Computed values

Formula; Symmetry; System; Functional; Result
CsGaCl3; Pm-3m; -; MACE-MPA-0 (machine-learned potential); volume 29 Å3/atom
Be4OsGe; F-43m, #216; -; SCAN; near-Fermi-level density of states (DOS, window half-width ≈ 0.2 eV) 0.144 states/eV per atom
Ti2TaV3C4; P-3m1; at 12 GPa; HSE06 hybrid DFT; magnetic moment per atom 0.2 μB/atom
RhCoZnAl; F-43m, #216; -; DFT (PBEsol); volume 12 Å3/atom